{"formula": "(010) orthorhombic magnesium germanium nitride surface", "case": "16.6 Å film", "xc": "PET-OMat-S (machine-learned potential)", "γ_surf [J/m^2]": 1.65}
{"formula": "(112̄0) Zn₂MgO₃ surface", "sg": "P3m1", "case": "6.5 Å film", "xc": "DFT (PBE)", "γ_surf [J/m^2]": 1.00}
{"formula": "(110) zircon-type hafnium silicate surface", "case": "9.3 Å film", "xc": "DFT (PBEsol)", "γ_surf [J/m^2]": 1.38}
{"formula": "(112̄0) ZnMgSSe surface", "sg": "P3m1", "case": "6.0 Å film", "xc": "PET-MAD-S 1.6 (machine-learned potential)", "γ_surf [J/m^2]": 0.46}
{"formula": "GaAs (gallium arsenide)", "case": "(110) slab, 4.0 Å film", "experiment": "surface energy 0.86 J/m² (zinc-blende, (110) face)", "xc": "MACE-MPA-0 (machine-learned potential)", "γ_surf [J/m^2]": 0.53}
{"formula": "Si2P2S", "sg": "Cmc21", "case": "(010) surface, 12.5 Å film", "xc": "SevenNet-0 (machine-learned potential)", "γ_surf [J/m^2]": 0.51}
{"formula": "BaCeO₃ (barium cerate)", "sg": "Pnma", "case": "(001) slab, 9.3 Å film", "xc": "PET-OMat-S (machine-learned potential)", "γ_surf [J/m^2]": 0.75}
{"formula": "(100) PtCoSi₂ surface", "sg": "Pmn2₁", "case": "6.8 Å film", "xc": "PW91", "remark": "doubtful: it includes the strain energy of another functional's geometry", "γ_surf [J/m^2]": 2.04}